First-principles data

Q: What does B3LYP-D4/C-PCM give for the second intermediate in the aqueous cleavage of the Si-N bond of Si(NH2)(OH)2-N(SiH3)2 (a cluster model of silicon nitride) by two HF (3 further explicit waters, etchant at 1 mol/L, its parts already together, associative path; at this point: adduct)?
A: The internuclear distance of the scissile Si–N bond to the leaving group is 1.837 angstrom.